DFT results

* WMo2Ru3 (space group #187), neutral V_Mo, 54-atom cell: r2SCAN meta-GGA density of states within about 0.4 eV of the Fermi energy 0.914 states/eV per atom
* Hf2ZrNbN4 (space group #123), neutral V_N (next to 4 Hf and 2 Zr), 32-atom cell: OFR2 density of states within about 0.4 eV of the Fermi energy 0.391 states/eV per atom